First-principles data

| compound | symmetry | system | method | remark | result |
|---|---|---|---|---|---|
| O-deficient site (V_O) with 2 H added, close to the a-HfO2/a-SiO2 interface | - | 1.5 Å into the a-SiO2 from interface 1 | r2SCAN | one site in one model; this method missed its lab check | O-H bond length, charge state +2 0.992 Å; harmonic ν(O-H) at charge state +2 3181 cm⁻¹; anharmonic ν̃(O–H) stretch, charge state +2 2841 cm⁻¹; harmonic O-D bond-stretching wavenumber, charge state q = +2 2316 cm⁻¹; anharmonic O-D stretch wavenumber at charge state +2 2138 cm⁻¹ |
| crystalline SiO2 in the α-cristobalite form, (101) face, with 4.9 F atoms/nm² | - | etch step (*O)2SiF2 + Cl(g) → (*O)SiClF2 + *O• (Cl• breaking the Si-O back bond, from the Si side; once the site has reacted with 1 HF), in-plane supercell area: 1.63 nm2 | rev-vdW-DF2//r2SCAN+rVV10 | r2SCAN+rVV10 missed its lab check on barriers; semilocal DFT tends to lower or remove radicals' barriers | intrinsic activation energy (relative to the adsorbed reactant) 1.27 eV; reverse reaction barrier 0.20 eV; effective activation energy Ea,eff (largest uphill climb from any state to a later one) 1.27 eV |
| romarchite (tin(II) oxide) | - | vacancy–In defect pair (Va_{O}–In_{Sn}), charge -1, atom: Sn with 3 O at 2.24 to 2.29 Å, 2.1 Å from the defect | r2SCAN | the vacancy's electrons may be shared out unevenly | ground-state partial charge on tin from Bader analysis 0.86 e; change in Sn Bader charge relative to the perfect crystal -0.46 e |
| zinc-blende gallium monoarsenide | F-43m | O–N defect pair (O_{As}–N_{As}), charge 0, spin 1/2, about Cs symmetry, nucleus: As with 4 Ga at 2.45 to 2.48 Å, 5.65 Å from the atom with the most spin | HSE06 | this charge is never the stable one; the isotropic part lacks core polarization; in a test radical the isotropic part was over 25% off the all-electron value | Fermi contact hyperfine constant of ⁷⁵As 29.2 MHz; ⁷⁵As anisotropic hyperfine constant b (A∥ = a + 2b) 5.45 MHz |